First-principles data

As measured, V5O9 (P-1) has a formation enthalpy of -3380.4 kJ/mol (298 K). Magnéli phase V5O9 [P-1] was studied in PBEsol, where its ΔE_f equals -2.43 eV per atom.